Calculated properties

PBEsol run on Ta7Si (space group I4/mmm) finished: DOS within ~0.4 eV of EF = 0.949 states/eV per atom
PBEsol run on Ag2ClBr (space group I-42d), (110) surface, 4.2 Å film finished: ionisation energy = 6.03 eV
r2SCAN run on Ag2AlGaPt2 (space group Pm) finished: V/N = 15.7 A^3/atom
HSE06 run on BaPtZn3 (space group Cmc2_1), (110) facet, slab thickness = 8.1 Å (remark: doubtful: it includes the strain energy of another functional's geometry) finished: surface energy per unit area = 0.63 J/m2
HSE06 run on MgO2Zn (space group Pna2_1), (100) facet, slab thickness = 11.3 Å finished: ionisation energy = 6.55 eV
HSE06 run on CrF6MgRb (space group P312), (11-20) facet, slab thickness = 10.5 Å finished: ionisation energy = 8.23 eV
r2SCAN run on IrN2 (iridium pernitride) (space group P2_1/c), (010) facet, slab thickness = 4.9 Å finished: surface energy per unit area = 0.91 J/m2
EAM (force field) run on FeCo4Pd2Pt3 (space group Pmm2) finished: V/N = 12.9 A^3/atom
r2SCAN run on Ca2SeTe (space group P4/mmm), As substituting for Se, 10% As (remark: doubtful: differences from other cells or methods may come from unequal k-meshes, smearings or other settings) finished: largest atomic spin magnetic moment = 0.552 Bohr magnetons
PBEsol run on AlCoCu (space group P3m1), neutral V_Cu, 27-atom simulation cell, with respect to the elemental phases finished: defect formation energy = 1.34 eV
r2SCAN run on Ti2FeAl3 (space group P63/mmc), neutral Al vacancy, 36-atom cell (remark: doubtful) finished: DOS within ~0.4 eV of EF = 0.798 states/eV per atom, near-EF spin polarization = 6.96 %, total spin moment per cell = 5.061 Bohr magnetons, largest atomic spin magnetic moment = 2.492 Bohr magnetons
r2SCAN run on Sr5Si2As (space group I4/mcm), neutral As interstitial, 32-atom cell finished: DOS within ~0.4 eV of EF = 0.253 states/eV per atom
r2SCAN run on GaLa3Zn2 (space group Cmmm), (100) facet, slab thickness = 5.2 Å finished: mean nearest-neighbour distance = 3.108 Å, separation of the film's two opposite outermost atomic planes = 3.819 Å, closest atom–atom distance = 3.075 Å
PBEsol run on Br2CaHg (space group R-3m) finished: hole eff. mass (directional harmonic avg.) = 1.687 m₀, Voigt–Reuss–Hill shear modulus = 4.49 GPa, modulus of elasticity (Hill average) = 11.33 GPa, elastic tensor component C11 = 23.75 GPa, elastic tensor component C12 = 5.64 GPa
r2SCAN run on calcium metagermanate perovskite (space group Pnma), Sn_Ge, 1 out of 8 finished: lattice constant a = 5.340 Å, lattice parameter b = 7.510 Å, c-axis length = 5.299 Å, average distance from the dopant site to its 6 nearest neighbors = 2.021 Å, change in average atomic volume = 2.611 %
WC run on coesite (SiO2) (space group C2/c), H substituting for O (site 2 of 5), 1 in 16 finished: total spin moment per cell = 1 Bohr magnetons, largest atomic spin magnetic moment = 0.210 Bohr magnetons
AM05 run on Cd5S2Se3 (space group Cm), neutral Se vacancy (site 2 of 3), 30-atom cell, from the pure elements (remark: doubtful: it includes the strain energy of another functional's geometry) finished: defect formation energy = 2.79 eV
MS1 run on V6MnIn (space group Pm-3) finished: DOS within ~0.4 eV of EF = 0.959 states/eV per atom
r²SCAN+rVV10 run on CoMo5Nb6 (space group C2/m) finished: DOS within ~0.4 eV of EF = 0.635 states/eV per atom
HSE06 run on Bi4O7 (space group P-1) finished: energy at which optical absorption first reaches 10 per micrometre = 2.943 eV, 589 nm reflectivity = 19.45 %, real part of the complex refractive index at 589 nm = 2.578, optical constant k at λ = 589 nm = 0.001, real part of the complex refractive index at 193 nm = 2.481, optical constant k at λ = 193 nm = 1.407
HSE06 run on As2MgP2 (space group P2_1/c) finished: formation energy = -0.31 eV per atom
r2SCAN run on Al4Cu2NiRu (space group Amm2), Si_Al (site 1 of 2), 1 out of 16 finished: substitution energy E_sub = 0.72 eV
HSE06 run on As3Ba4Cd2P (space group Cm) finished: D_calc = 5.305 g/cm^3, mean nearest-neighbour distance = 2.961 Å, lattice constant a = 15.14 Å, lattice parameter b = 6.681 Å, c-axis length = 7.199 Å, angle β between the conventional lattice vectors a and c = 117.7 °
r2SCAN run on CoPd3Si4 (space group Pm), As_Si (site 4 of 4), 1 out of 16 finished: DOS within ~0.4 eV of EF = 0.275 states/eV per atom
HISS run on CsIrO4Rb2 (space group I-4m2), neutral V_O, supercell size: 32 atoms (remark: doubtful) finished: calculated largest energy gap near the Fermi level = 0.716 eV, total spin moment per cell = 8 Bohr magnetons
HSEsol run on AsF5ORb2 (space group I4mm), neutral V_Rb, supercell size: 36 atoms finished: calculated largest energy gap near the Fermi level = 4.861 eV, calculated electronic gap between occupied and empty levels = 0.060 eV, total spin moment per cell = 1 Bohr magnetons, largest atomic spin magnetic moment = 0.382 Bohr magnetons
r²SCAN+rVV10 run on Nb2Se2Te4W (space group P3m1), neutral W_Te (site 3 of 4), 36-atom simulation cell, with respect to the elemental phases finished: defect formation energy = 3.54 eV
GW (G₀W₀@r²SCAN) run on Cd6SSe4Te (space group C2) finished: calculated energy band gap = 1.50 eV
PBEsol run on CMn6N2 (space group P-31m), (11-20) facet, slab thickness = 7.1 Å finished: DOS within ~0.2 eV of EF = 0.915 states/eV per atom, near-EF spin polarization = 2.57 %, largest atomic spin magnetic moment = 2.728 Bohr magnetons
PBEsol run on AgGaTe2 (space group I-42d), Ti substituting for Ag, 1 in 8 (remark: doubtful: the moment doesn't fit the electron count, so bands are partly filled on this k-mesh) finished: total spin moment per cell = 2.777 Bohr magnetons, largest atomic spin magnetic moment = 1.482 Bohr magnetons
mBEEF run on Nb3Se (space group Pm-3n) finished: DOS within ~0.4 eV of EF = 0.508 states/eV per atom
LDA run on CrHfSi2Ti (space group Cmmm) finished: calculated energy band gap = 0.00 eV